Simulation summary

Compound & Method & Remark & Electron barrier [eV] & Hole barrier [eV] \\
\hline
cubic BaNbO₃(100) contact to tetragonal Ga₂Te₅(121) & r²SCAN+rVV10 with HSE06 band edges & this method failed a lab check: a barrier's change between two metals on one substrate & 0.10 & 1.39 \\